First-principles data

## Ti2HfMgO7 (space group C2), V(Ti)^{×}, 33-atom cell, from the pure elements
HSE results
defect formation enthalpy ΔHf: 16.4 eV

## CuI3 (space group P-1), neutral I-on-Cu antisite, 32-atom cell, Cu-rich
HSE results
remark: doubtful: it includes the strain energy of another functional's geometry
defect formation enthalpy ΔHf: 0.9 eV

## CrTi3CN3 (space group R3m), V(N)^{×} (site 2 of 3), 32-atom cell, from the pure elements
MACE-MPA-0 (machine-learned potential) results
defect formation enthalpy ΔHf: 2.0 eV

## Ti4CoAg (space group P4/mmm), neutral Ti vacancy (13-fold site), 24-atom cell, from the pure elements
MACE-MPA-0 (machine-learned potential) results
defect formation enthalpy ΔHf: 2.9 eV

## Fe3CrTa2 (space group R-3m), V(Cr)^{×}, 24-atom cell, from the pure elements
HSE results
remark: doubtful: it includes the strain energy of another functional's geometry
defect formation enthalpy ΔHf: 1.6 eV

## TiWRu3Co3 (space group P4mm), neutral Co vacancy (next to 4 Co, 4 Ru and 4 W), 32-atom cell, from the pure elements
r²SCAN results
defect formation enthalpy ΔHf: 2.1 eV

## SnTi3H (space group Pm-3m), Sn(Ti)^{×}, 35-atom cell, from the pure elements
GGA-PBEsol results
defect formation enthalpy ΔHf: 0.8 eV

## SnThRb2S4 (space group P2/m), V(Rb)^{×} (site 1 of 2), 32-atom cell, from the pure elements
MACE-MPA-0 (machine-learned potential) results
defect formation enthalpy ΔHf: 1.6 eV

## SnCdGeO5 (space group C2/c), V(Sn)^{×}, 32-atom cell, from the pure elements
r²SCAN+rVV10 results
defect formation enthalpy ΔHf: 12.2 eV

## Nb5Si2P (space group Fmmm), V(Nb)^{×} (4-fold site), 32-atom cell, from the pure elements
r²SCAN results
defect formation enthalpy ΔHf: 1.9 eV

## Pb3SnSSe3 (space group Pmm2), neutral Pb vacancy (site 1 of 3), 32-atom cell, from the pure elements
MACE-MPA-0 (machine-learned potential) results
defect formation enthalpy ΔHf: 1.2 eV

## Al8Fe4Eu (space group I4/mmm), V(Al)^{×} (10-fold site), 26-atom cell, from the pure elements
r²SCAN results
defect formation enthalpy ΔHf: 2.5 eV